Calculated properties

crystal; space group; case; method; remark; result
BaSrCl4; R-3m; O substituting for Cl (10-fold site), 1 in 16; LC-ωPBE; -; "calculated energy separation between the highest filled and lowest empty states 9.702 eV; M_tot per cell 1 Bohr magnetons; maximum site-projected spin moment 0.735 Bohr magnetons"
3R-GaSe; -; Re substitutional on Ga (ReGa) (site 2 of 2), 25% Re doping; DD-RSH-CAM; doubtful: the k-points may have missed a band edge, or a crossing of bands; calculated energy separation between the highest filled and lowest empty states 0.188 eV
CrF3O; P41; vanadium substitutional on Cr, sublattice concentration 1/8; GGA-PBEsol; -; calculated energy separation between the highest filled and lowest empty states 1.020 eV
As2GaIn2Sb; Pmm2; neutral As vacancy (VAs) (site 3 of 4), 24-atom simulation cell; r2SCAN+rVV10; -; calculated energy separation between the highest filled and lowest empty states 0.000 eV
S10Sn3Zr2; P-3m1; neutral Sn vacancy (VSn) (site 2 of 2), 45-atom simulation cell; r2SCAN+D3(BJ)-ATM; -; calculated energy separation between the highest filled and lowest empty states 0.166 eV
At3Cd; C2; neutral At vacancy (VAt) (site 1 of 4), 32-atom simulation cell; DD-r2SCANH; -; "calculated energy separation between the highest filled and lowest empty states 1.595 eV; M_tot per cell 1 Bohr magnetons; maximum site-projected spin moment 0.105 Bohr magnetons"
MgCd5STe5; P3m1; Bi substituting for S, 1 in 4; HSE; -; "calculated energy separation between the highest filled and lowest empty states 0.603 eV; M_tot per cell 1 Bohr magnetons; maximum site-projected spin moment 0.297 Bohr magnetons"
BiK4Rb2Sb; P-6m2; Ba substitutional on Rb (BaRb) (next to 3 Bi and 6 K), sublattice concentration 1/6; HSE; doubtful: the moment doesn't fit the electron count, so bands are partly filled on this k-mesh; "calculated energy separation between the highest filled and lowest empty states 0.000 eV; M_tot per cell 0.750 Bohr magnetons; maximum site-projected spin moment 0.031 Bohr magnetons"
S8Ta5; -; 2D sheet; GGA-PBEsol; -; calculated energy separation between the highest filled and lowest empty states 0.000 eV
F5PdSr; C2/c; Au substitutional on Pd (AuPd), 16.7% Au doping; HSE; doubtful: the run may have ended in a false, metastable or unconverged electronic or spin state; calculated energy separation between the highest filled and lowest empty states 0.000 eV
Al4As6BIn; P3m1; Zn substitutional on In (ZnIn), sublattice concentration 1/4; r²SCAN; doubtful: the moment doesn't fit the electron count, so bands are partly filled on this k-mesh; calculated energy separation between the highest filled and lowest empty states 0.000 eV
AlN3Ti4 MAX phase; -; P substitutional on N (PN) (site 2 of 2), 16.7% P doping; HSE; -; calculated energy separation between the highest filled and lowest empty states 0.000 eV